Calculated properties

N1 Ti1 (Fm-3m, #225), dissolved Mo, chemical potentials bounded by the elemental phases or spontaneous vacancy formation, competing compounds not considered by RPBE on r2SCAN geometries (remark: not checked against measurements) -> equilibrium Ea for interstitial diffusion from the ground-state site, Ti-rich 9.12 eV, equilibrium Ea for interstitial diffusion from the ground-state site, N-rich 10.88 eV
Rh3 Si2 Y1 (Imma, #74), r2SCAN-optimized geometry with lattice parameters c < a < b by r2SCAN+SOC + Boltzmann transport with a constant mean free path (remark: not checked against measurements) -> orbital MR (B ⊥ I, Bλ = 100 T nm, three-axis average) 2.1 %, orbital MR (B ⊥ I, Bλ = 1000 T nm, three-axis average) 69 %, longitudinal Lorentz-force magnetoresistance Δρ/ρ0 (three-axis mean, B × mean free path = 100 T nm) 0.78 %, longitudinal Lorentz-force magnetoresistance Δρ/ρ0 (three-axis mean, B × mean free path = 1000 T nm) 14 %
dried a-SiO2 with strained, exposed Si atoms and 1.4 free OH groups per nm², intact adsorbed BuPO3H2, coverage = 0.69/nm2 by r2SCAN on r2SCAN+rVV10 geometries (remark: one small patch, and a learned potential made the glass; the surface is metastable, as it has a lower form; at best metastable, as a reacted form is lower) -> adsorbate-induced vacuum level shift relative to the adsorbate-free surface -0.83 eV
a free-standing (001) film of 6 cation layers cut from anatase (I41/amd) TiO2, 2×2 cell, with 3 H2O taken up on each face per 57 Å² cell by LDA on r2SCAN+rVV10 geometries (remark: not checked against measurements; sensitive to the arrangement of H) -> absolute vacuum-level difference between the two surfaces 0.00 eV